Calculations on Cd$_5$HgSSe$_5$ (R3) with Stillinger-Weber (force field) yield an elastic constant C44 of 28.04 GPa, a Poisson's ratio (Hill average) of 0.265, a longitudinal speed of sound in a polycrystal of 3.965 km/s, a transverse speed of sound in a polycrystal of 2.242 km/s and an elastic Debye temperature of 246.7 K. With DFT-HSE06, we obtain for Ag$_{10}$PtAu (Fmmm) (under biaxial strain of +3% in the (100) plane, other dimensions fixed) a density of states within about 0.4 eV of the Fermi level of 0.243 states/eV per atom, an energy relative to the unstrained cell of 19.81 meV/atom and a mean in-plane stress, positive in tension of 5.570 GPa. Calculations on NaIBr$_2$ (P6$_3$/mmc) with MACE-MPA-0 (machine-learned potential) yield a lowest optical phonon at the zone centre (negative if imaginary) of 14.89 cm⁻¹. Calculations on Pd5In7 (I4mm) with DFT-PBEsol (remark: without LO-TO splitting) yield a top optical phonon of 208 cm-1. Calculations on NaLiNb$_2$S$_4$ (P$\bar{3}$m1) with LDA (VWN) yield a hole mass (harmonic mean over directions) of 0.605 m_e. With Vashishta (force field), we obtain for SiO2 (C2221) (+1.2% shear strain between [100] and [010]) an energy relative to the unstrained cell of 0.103 meV/atom and a shear stress of 0.202 GPa. With DFT (LDA), we obtain for Sc$_2$Ti$_2$O$_7$ (C2/m) an energy of formation of -3.64 eV/atom. With r2SCAN+SOC, we obtain for WMo (P2$_1$/m) a volume of 15.8 Å³/atom. With DFT-PBEsol, we obtain for MgIn$_2$SnO$_6$ (R3) (under uniaxial strain of +0.5% in the [1$\bar{1}$00] direction) an energy relative to the unstrained cell of 0.185 meV/atom and a uniaxial stress, positive in tension of 0.987 GPa. Calculations on BaSrMgP2 (Cmc21) with DFT-PBEsol yield a volume of 27.7 Å³/atom. With DFT (LDA), we obtain for SnSi$_7$ (P3m1) ((0001) plane strained biaxially by +2.4%) a volume of 22.2 Å³/atom. With DFT-HSE06, we obtain for Co$_2$NiAl (P4/mmm) (under uniaxial strain of -1% in the [110] direction) (remark: without LO-TO splitting) a top optical phonon of 338 cm-1. Calculations on Eu$_2$Cu$_2$In (Immm) with PET-OMat-S (machine-learned potential) yield a shear modulus (Hill average) of 21.98 GPa, a Young's modulus (Hill average) of 56.65 GPa, a Poisson's ratio (Hill average) of 0.289, a longitudinal speed of sound in a polycrystal of 3.118 km/s, a transverse speed of sound in a polycrystal of 1.699 km/s and an elastic Debye temperature of 196.1 K. With DFT-HSE06, we obtain for La$_3$FeBi (R3m) ((0001) plane strained biaxially by -2%) (remark: without LO-TO splitting) a top optical phonon of 141 cm-1. With WC, we obtain for AgSnI$_3$ (P1) (remark: doubtful) an energy of formation of -0.61 eV/atom. With DFT-HSE06, we obtain for HfZrVN2 (R3m) a density of states within about 0.2 eV of the Fermi level of 0.349 states/eV per atom. With HISS+SOC, we obtain for HgCd2Zn3Te6 (P3m1) (remark: without LO-TO splitting) a top optical phonon of 195 cm-1. Calculations on zirconium germanate (I4$_1$md) (keeping the ZrPbO$_4$ lattice) with MACE-MPA-0 (machine-learned potential) yield a lowest optical phonon at the zone centre (negative if imaginary) of -250.1 cm⁻¹. With PET-OMAD-S (machine-learned potential), we obtain for CdO (I4/m) (+3.6% uniaxial strain along [100], other dimensions held) an energy relative to the unstrained cell of 7.908 meV/atom and a uniaxial stress, positive in tension of 3.673 GPa. With DFT-r2SCAN, we obtain for SnSi$_2$Ge$_3$ (P3m1) ((0001) plane strained biaxially by -1.5%) (remark: doubtful: so small a gap may close between the k-points) a theoretical band gap of 0.02 eV. With DFT-PBEsol, we obtain for NaSrTlCl$_6$ (P312) a shear modulus (Hill average) of 5.96 GPa, a Young's modulus (Hill average) of 15.98 GPa, an elastic constant C11 of 30.13 GPa, an elastic constant C12 of 18.16 GPa and an elastic constant C13 of 10.94 GPa. Calculations on Cu2SnSiO6 (Pmm2) (+0.75% shear strain between [100] and [010]) with DFT-HSE06 (remark: not the ground state) yield a theoretical band gap of 2.75 eV. With DFT-HSE06, we obtain for Ga3BAs4 (P-4m2) (on the lattice of Ga3BP4) a theoretical band gap of 0.93 eV. With DFT-HSE06, we obtain for Ag$_4$TeSe$_5$ (I4/m) a density of states within about 0.2 eV of the Fermi level of 0.439 states/eV per atom. With rVV10, we obtain for Hf$_3$SSe$_3$Te$_2$ (P3m1) a lowest optical phonon at the zone centre (negative if imaginary) of 16.79 cm⁻¹. With DFT-r2SCAN, we obtain for beta-AgMgSb a density of 6.236 g/cm³, a mean distance to the nearest neighbour of 2.901 Å and a mean distance from Ag to its 9 nearest neighbours of 3.054 Å. With LDA+U, we obtain for EuPtSn2Si (I4mm) a density of states within about 0.2 eV of the Fermi level of 0.276 states/eV per atom, a spin polarisation near the Fermi level of 1.46 % and a largest spin moment on one atom of 6.744 μB. Calculations on TiAuGa$_2$ (P4/mmm) with PET-MAD-S 1.6 (machine-learned potential) yield a highest zone-centre vibration of the computed cell of 252.1 cm⁻¹. With DFT (LDA), we obtain for Ga3AlN2As2 (Cmm2) a density of states within about 0.2 eV of the Fermi level of 0.179 states/eV per atom. Calculations on TiFeNiAl (F$\bar{4}$3m) ((001) plane strained biaxially by +3%) with EAM (force field) yield a lowest optical phonon at the zone centre (negative if imaginary) of 173.1 cm⁻¹. With HSE06+D3(BJ), we obtain for Y$_3$N$_2$ (R$\bar{3}$m) an energy of formation of -1.56 eV/atom. Calculations on Rh4SbAs3Se4 (R3) with DFT-PBEsol yield a bulk modulus of 146 GPa.